Simulation summary

With ωB97M-V/SMD//B3LYP-D4 with no outer waters, we obtain for the [PdCl2(H2O)2] species in an aqueous medium (square planar, singlet) a WBO(Pd–Cl) of 0.55 and a WBI for the Pd–O_water bond of 0.23.